{"formula": "Al6Pd4Ca", "sg": "P-6m2", "case": "neutral native palladium interstitial, 33-atom host supercell", "xc": "HSEsol", "mean density of states in a window of roughly ±0.4 eV centred on E_F [states/eV per atom]": 0.267}
{"formula": "Sn2Zn2Sr3", "sg": "C2/m", "case": "yttrium-for-strontium substitution (12-fold site), 1-in-15 replacement", "xc": "HSE06 hybrid DFT", "mean density of states in a window of roughly ±0.4 eV centred on E_F [states/eV per atom]": 0.341}
{"formula": "YLa2MgO", "sg": "P4/mmm", "case": "fluorine-for-oxygen substitution, 1-in-6 replacement", "xc": "DFT (PBEsol)", "mean density of states in a window of roughly ±0.4 eV centred on E_F [states/eV per atom]": 0.834}
{"formula": "Zn3MgBa2Si4", "sg": "P-4m2", "xc": "HSE06 hybrid DFT", "mean density of states in a window of roughly ±0.4 eV centred on E_F [states/eV per atom]": 0.192}
{"formula": "Ru4Co4Cu8Al15Cd", "sg": "I4mm", "xc": "DFT (PBEsol)", "mean density of states in a window of roughly ±0.4 eV centred on E_F [states/eV per atom]": 0.352, "degree of spin polarisation around E_F [%]": 0.16, "maximum local spin moment [Bohr magnetons]": 0.048}
{"formula": "D024 Pt3Ti", "case": "cobalt-for-platinum substitution (site 2 of 2), 1-in-24 replacement", "xc": "r2SCAN meta-GGA", "mean density of states in a window of roughly ±0.4 eV centred on E_F [states/eV per atom]": 0.488, "degree of spin polarisation around E_F [%]": -15.01, "net spin magnetic moment per cell [Bohr magnetons]": 1.326, "maximum local spin moment [Bohr magnetons]": 1.858}
{"formula": "Ru5Si3", "sg": "Pbam", "case": "bismuth-for-ruthenium substitution (next to 8 Ru and 6 Si), 1-in-20 replacement", "xc": "DFT (PBEsol)", "mean density of states in a window of roughly ±0.4 eV centred on E_F [states/eV per atom]": 0.619}
{"formula": "Cu2Pt9Co", "sg": "P4/mmm", "xc": "GAM", "mean density of states in a window of roughly ±0.4 eV centred on E_F [states/eV per atom]": 1.070, "degree of spin polarisation around E_F [%]": -23.96, "maximum local spin moment [Bohr magnetons]": 2.193}
{"formula": "BaSi2", "sg": "P6/mmm", "case": "tungsten-for-silicon substitution, 1-in-24 replacement", "xc": "r2SCAN-L", "mean density of states in a window of roughly ±0.4 eV centred on E_F [states/eV per atom]": 0.482}
{"formula": "AgCu3Sb4", "sg": "Cm", "xc": "r2SCAN meta-GGA", "mean density of states in a window of roughly ±0.4 eV centred on E_F [states/eV per atom]": 0.404}
{"formula": "Sn3CuAuCo", "sg": "P-3m1", "xc": "r2SCAN meta-GGA", "mean density of states in a window of roughly ±0.4 eV centred on E_F [states/eV per atom]": 0.482}
{"formula": "beta-Nb2C", "case": "lanthanum-for-niobium substitution, 16.7% La substitution", "xc": "DFT (PBEsol)", "mean density of states in a window of roughly ±0.4 eV centred on E_F [states/eV per atom]": 0.651}
{"formula": "Sc9ZrAl2", "sg": "P4/mmm", "case": "Sn substituting for Al, 1 in 4", "xc": "HSE06 hybrid DFT", "mean density of states in a window of roughly ±0.4 eV centred on E_F [states/eV per atom]": 0.966}
{"formula": "Mg3YZn3", "sg": "P63/m", "case": "neutral Y vacancy, 28-atom cell", "xc": "DFT-LDA", "mean density of states in a window of roughly ±0.4 eV centred on E_F [states/eV per atom]": 0.451}
{"formula": "delta-SnAu", "case": "silver-for-gold substitution, 4.17% Ag substitution", "xc": "DFT (PBEsol)", "remark": "doubtful", "mean density of states in a window of roughly ±0.4 eV centred on E_F [states/eV per atom]": 0.426}
{"formula": "Sr7Au3", "sg": "P63mc", "xc": "r2SCAN meta-GGA", "mean density of states in a window of roughly ±0.4 eV centred on E_F [states/eV per atom]": 0.783}
{"formula": "Nb2HfTi2C5", "sg": "R3m", "xc": "r2SCAN meta-GGA", "mean density of states in a window of roughly ±0.4 eV centred on E_F [states/eV per atom]": 0.255}
{"formula": "WNb2TaSe8", "sg": "Pmm2", "case": "neutral selenium-on-tantalum antisite, 48-atom host supercell", "xc": "rVV10", "mean density of states in a window of roughly ±0.4 eV centred on E_F [states/eV per atom]": 0.537}
{"formula": "ZrTaW14", "sg": "Cmmm", "case": "neutral W vacancy (site 6 of 6), 32-atom cell", "xc": "r2SCAN+SOC", "mean density of states in a window of roughly ±0.4 eV centred on E_F [states/eV per atom]": 0.463}
{"formula": "MoW2TaSe8", "sg": "P-6m2", "case": "neutral molybdenum-on-tungsten antisite, 36-atom host supercell", "xc": "r2SCAN+rVV10", "mean density of states in a window of roughly ±0.4 eV centred on E_F [states/eV per atom]": 0.205}
{"formula": "Al3Ir", "sg": "P63/mmc", "case": "arsenic-for-iridium substitution, 25% As substitution", "xc": "MS-PBEl", "mean density of states in a window of roughly ±0.4 eV centred on E_F [states/eV per atom]": 0.251}
{"formula": "Pt2La3Ca", "sg": "Pmc21", "xc": "LAK", "mean density of states in a window of roughly ±0.4 eV centred on E_F [states/eV per atom]": 0.906}
{"formula": "CuAgAuY3Mg3", "sg": "P3", "xc": "DFT-LDA", "mean density of states in a window of roughly ±0.4 eV centred on E_F [states/eV per atom]": 0.813}
{"formula": "ZrCuGa", "sg": "F-43m", "case": "neutral Cu vacancy, 48-atom cell", "xc": "HSE06 hybrid DFT", "mean density of states in a window of roughly ±0.4 eV centred on E_F [states/eV per atom]": 0.292}
{"formula": "AlNiCoNb", "sg": "F-43m", "case": "neutral aluminum-on-nickel antisite, 32-atom host supercell", "xc": "DFT (PBEsol)", "mean density of states in a window of roughly ±0.4 eV centred on E_F [states/eV per atom]": 0.889, "degree of spin polarisation around E_F [%]": -10.35, "maximum local spin moment [Bohr magnetons]": 0.366}
{"formula": "cubic perovskite FeBaO3", "xc": "DFT (PBEsol)", "mean density of states in a window of roughly ±0.4 eV centred on E_F [states/eV per atom]": 0.252, "degree of spin polarisation around E_F [%]": -23.11, "maximum local spin moment [Bohr magnetons]": 2.778}
{"formula": "Pt2Ir4Mo5W", "sg": "Pmm2", "xc": "r2SCAN meta-GGA", "mean density of states in a window of roughly ±0.4 eV centred on E_F [states/eV per atom]": 0.615}
{"formula": "Cu4Ni", "sg": "I4/mmm", "case": "neutral copper-site vacancy (next to 8 Cu and 4 Ni), 25-atom host supercell", "xc": "DFT-LDA", "mean density of states in a window of roughly ±0.4 eV centred on E_F [states/eV per atom]": 0.696}
{"formula": "Mo3V8Hf", "sg": "P3m1", "case": "neutral molybdenum-site vacancy (next to 4 Mo and 12 V), 36-atom host supercell", "xc": "HSE12", "mean density of states in a window of roughly ±0.4 eV centred on E_F [states/eV per atom]": 0.614}
{"formula": "ZrNiBi", "sg": "F-43m", "case": "Cu substituting for Ni, 1 in 8", "xc": "BEEF-vdW", "mean density of states in a window of roughly ±0.4 eV centred on E_F [states/eV per atom]": 0.758}
{"formula": "Cu2CaP2", "sg": "I4/mmm", "case": "neutral copper-site vacancy, 25-atom host supercell", "xc": "HSE12s", "mean density of states in a window of roughly ±0.4 eV centred on E_F [states/eV per atom]": 0.100}
{"formula": "V2Co5Ni", "sg": "I4/mmm", "xc": "BEEF-vdW", "remark": "doubtful", "mean density of states in a window of roughly ±0.4 eV centred on E_F [states/eV per atom]": 0.902, "degree of spin polarisation around E_F [%]": -37.16, "maximum local spin moment [Bohr magnetons]": 0.741}